Simulation summary

We ran PBEsol ΔSCF on r2SCAN+rVV10 geometries on an N atom (bonded to 2 C and Ti, and to Mo of the surface; one of 2 alike) of intact adsorbed Ti(NMe2)4 on O-covered Mo(110) (0.50 ML, threefold sites, 2×1) (coverage = 0.89/nm2) (remark: not checked against measurements; at best metastable, as a reacted form is lower) and found that its N 1s BE shift vs. N bonded to 2 C and Ti in Ti(NMe2)4(g) (adsorbate-free surface WF added) is 0.17 eV.
We ran r2SCAN on HSE06 geometries on C on N's site next to a vacancy of B in h-BN (space group P63/mmc) (at the measured lattice, charge -1, spin 1/2, about C1 symmetry, nucleus: B with 3 N at 1.46 to 1.59 Å, 3.06 Å from the atom with the most spin) (remark: a lower, rearranged state exists) and found that its e²qQ/h for ¹¹B is 3.17 MHz and its Voronoi spin population of the atom is 0.019 electrons.
We ran r2SCAN+rVV10 on r2SCAN geometries on one impact of a neutral 50 eV Ar atom on Cl/Ge(100)-(2×1) (two Cl per dimer, one on each atom) (0° incidence, aimed 0.1 Å from the midpoint of the widest opening between the uppermost atoms, line of flight 0.09 Å from a Ge atom lying 2.6 Å beneath the top and 1.91 Å from another Ge atom lying 4.0 Å beneath the top, T_slab = 0 K, at the force maximum on the projectile) (remark: not checked against measurements; one trajectory, not a mean) and found that its potential energy change ΔE_pot from the resting slab and far-off projectile is 34.14 eV.
We ran rev-vdW-DF2 on the bond-breaking step IrCl(CO)3* → Ir(CO)3* + chlorine adatom on iridium (111) with a preadsorbed NH density of 5.8 nm⁻² (cell cross-section 1.03 nm^2) (remark: this method missed its lab check on clean surfaces' barriers; the saddle has no imaginary mode on a rigid slab) and found that its apparent activation energy relative to the gas-phase reactant is -2.44 eV and its ΔΔE_TS (covered − clean, each vs. gas phase) is 0.75 eV.
When the Sn_{Si}–F_{O} complex in alpha-quartz silicon dioxide (lowest-energy structure taken separately for each charge) is calculated with DFT-HSE06 (remark: not checked against measurements), the min eig(P_ij), elastic dipole tensor, q = +1, E_F − E_VBM = 0 (positive for expansion) is -4.5 eV, the elastic dipole P_mid (intermediate eigenvalue, positive for outward expansion of the crystal), charge +1, E_F = VBM is 0.3 eV and the largest principal elastic dipole component, q = +1, Fermi level referenced to and set at the VBM (positive sign for lattice dilation) is 7.6 eV.
We ran LAK on r2SCAN geometries on a Ga atom (bonded to 5 O; to 4 O without the defect; 3.60 Å from the defect) at an O vacancy holding two H (charge 0; as two H on metals; the missing O was bonded to 2 Ga and 1 Zn; nearest metals Ga at 1.7 Å, Zn at 2.6 Å, Ga at 2.6 Å, Ga at 3.1 Å and Ga at 3.1 Å) in amorphous In-Ga-Zn oxide (In:Ga:Zn = 1:2:1) (remark: such values missed their lab check; a learned potential made the glass; includes a lasting rearrangement of the glass; the sign means little, as η is near 1) and found that its quadrupole interaction constant C_Q of the ⁷¹Ga nucleus is -11.3 MHz.
We ran rev-vdW-DF2 on an ordered monolayer of the thiol C11H22S (R-SH → RS* + ½ H2, R = undec-10-enyl) on clean Ag(111) (grafting density 5.56 molecules/nm², 2 per simulation cell) (remark: this kind of calculation missed its lab check; without the metal adatoms that real thiolates bind; such tilts were far too large) and found that its average tail tilt angle from the surface normal is 23 °.
When gas-phase ligand exchange between Rh(CH3)Cl2 and Al(CH3)3 to form Rh(CH3)2Cl and Al(CH3)2Cl is calculated with r2SCAN-D4//ωB97X-D3(BJ) (remark: not checked against measurements), the heat of reaction ΔH at 298 K is -96.0 kJ mol⁻¹.
We ran r2SCAN+rVV10 on the etch step (*NH)2(*O)Si(OH) + HF(g) + H2O(g) → (*NH)(*O)SiF(OH) + *NH2 + H2O(g) (HF breaking the Si-N back bond, with H2O as the proton's relay) on a-Si2N2O slab carrying 1.7 NH2, 3.4 OH and 3.4 NH per nm² of surface (reacting Si: initial d(Si-O) = 1.62, 1.66 Å, d(Si-N) = 1.70, 1.73 Å, 1.73 Å bond broken, 1.18 nm² supercell) (remark: not checked against measurements; one patch of a glass that a learned potential made; one site of one small amorphous model; the surface is metastable, as it has a lower form) and found that its E_coads (both molecules before reaction, negative when bound) is -1.68 eV.
We ran PBEsol on rescaled r2SCAN geometries on a free-standing 0.82 nm diameter [10-10] nanowire of niobium disilicide (space group P6222, no. 180) (wire stoichiometry Nb10Si20, 30 atoms in the 1D unit cell, temperature 300 K, axial current flow) (remark: not checked against measurements; its moments gain little, and may vanish with more k-points) and found that its conductance in the ballistic limit is 3.58 G₀, its ballistic conductance per unit area is 0.530 ×10¹⁵ S/m², its ballistic conductance per unit area normalised by its bulk value is 1.52, its conductivity relative to bulk at the same constant relaxation time is 1.48 and its percentage of ballistic conductance carried by majority-spin electrons is 50 %.
When amorphous Ti37Al27C36 with one added Pt atom (relaxation started from the biggest holes in the network, averaged over sites) is calculated with PBEsol on r2SCAN geometries (remark: the same calculation in r2SCAN missed its lab check; a learned potential made the glass; an estimate, as the glass settled further at some sites; single hops understate the barrier to diffusion), the solution energy at the transition state of the lowest-barrier hop (bulk Pt reference) is -0.65 eV.
When a neutral S atom on Ge's site in bare Ge(111)-(2×2) surface with adatoms (periodic surface cell, 1.66 nm²) is calculated with r2SCAN+rVV10 (remark: this method missed its lab check; includes a rearrangement of the surface), the ΔE_seg(6→1, adatom-capped site), negative = favourable is -1.75 eV and the segregation energy from the 6th to the 2nd atomic layer, negative if favorable is -1.69 eV.